## TiB₂O₅ (space group R3m, #160)
a search for other structures (r²SCAN+U, from learned potentials' guesses) results
energy above this phase of the most stable alternative polymorph from a structure search: -92 meV per atom